Simulation summary

Compound	Space group	System	Theory	Remark	Result
H3O⁺-assisted cleavage of the Si–O bond by HF in water for the Si(OSiH3)(OH)2-OH cluster model of SiO2	-	reactants plus 3 explicit H2O, preformed etchant complex conc. 1 M, associative mechanism, alt. to lowest path found	r²SCAN-D4/SMD//B3LYP-D4	this method missed its lab check	Gibbs energy barrier at 25 °C (largest rise from the reactants or any minimum reached first) 64.0 kJ/mol
α-cristobalite SiO2 cut along the (101) plane and hydroxylated to 4.9 Q³ Si–OH groups per nm²	-	etch step (*O)3SiH + HCl(g) → (*O)2SiHCl + *OH (HCl breaking the Si-O back bond), 1.63 nm² slab model	HSE06-D3(BJ)//r²SCAN+rVV10 with a CCSD(T) cluster correction	not checked against measurements	adsorption energy before reaction (negative if bound) -0.48 eV; reaction energy (from the separated reactants to the product) 0.72 eV
a-InGaZnO4	-	O atom (bonded to 2 In and 1 Zn; to 2 In and 2 Zn without the defect; 3.07 Å from the defect) at an O vacancy (charge 0; the missing O was bonded to 1 In, 1 Ga and 2 Zn; nearest metals Ga at 1.7 Å, Zn at 1.8 Å, Zn at 2.3 Å, In at 2.4 Å and Zn at 3.2 Å)	r2SCAN	not checked against measurements; a learned potential made the glass; with the core hole its sign may differ	initial-state O 1s binding-energy shift (relative to its element's mean in the defect-free film) -0.59 eV; initial-state O 1s binding-energy shift (relative to the same atom without the defect) -0.25 eV
Si2N2O	Cmc21	Sb on Si's site, charge -1, atom: N with 2 Si at 1.68 to 1.70 Å and 1 Sb at 2.07 Å, 2.1 Å from the defect	PBEsol ΔSCF on r²SCAN geometries	such values missed their lab check	core-level N 1s binding-energy shift (relative to the perfect crystal) -1.37 eV